Simulation summary

r²SCAN predicts that ordered Mg0.25Cd0.75S (P3m1, No. 156) (uniaxial strain ε = +3% along [0001]) has an atomic volume of 25 Å³ per atom.